{"compound": "calcium tin selenide (CaSn2Se3)", "space_group": "#164", "method": "HSE", "calculated band gap [eV]": 0.70}
{"compound": "CsSrSb", "space_group": "P4/nmm", "method": "r²SCAN", "conduction-band effective mass [m_0]": 0.25}